formula  space group  theory  result  measured
GaAuTe$_2$  #1  HSE06+D3(BJ)  heat of formation -0.2 eV/atom  -
sphalerite (ZnS)  -  AFQMC  K$_0$ 86 GPa  bulk modulus = 76 GPa (zincblende)